Simulation summary

[DFT-HSE06] rhombohedral CoSnF6 (space group R-3): net magnetic moment μ = 0.38 μ_B/atom